Benchmark for HfCo2Al (Fm-3m)

### Lattice constant a
| source | value | notes |
|---|---|---|
| DFT-PBEsol | 5.964 Å | calculated |
| DFT-r2SCAN | 6.001 Å | calculated |
| lab | 6.009 Å | L2_1 (Heusler) |
| lab | 6.019 Å | L2_1 |

### Net moment
| source | value | notes |
|---|---|---|
| DFT-r2SCAN | 0 μB/atom | calculated |
| lab | 0.203 μB | saturation moment per atom, at 4.2 or 5 K |